* AlCoTa (P-62m): r2SCAN meta-GGA fraction of incident sunlight absorbed by an opaque specimen 44 %, VLT (10 nm film) 16 %, energy width ΔE of the hyperbolic window 0.00 eV, mean imaginary dielectric constant ε₂ due to interband transitions at wavelengths of 800 to 2500 nm 25